[DFT (PBEsol)] YLaAl2O6 [P21/c]: average electron effective mass = 0.47 m_e
[PET-OMAD-S (machine-learned potential)] ScNbVMo [No. 6] (remark: without LO-TO splitting): ω_max(Γ) = 267 cm⁻¹
[PET-OMAD-S (machine-learned potential)] PbGe [No. 216]: longitudinal acoustic velocity (polycrystalline average) = 2.665 km s⁻¹, v_t (polycrystal) = 1.165 km s⁻¹, Θ_D (elastic) = 123.8 K
[DFT (PBEsol)] Cu2SSe [P-6m2]: DOS within ~0.4 eV of E_F = 0.354 states/eV per atom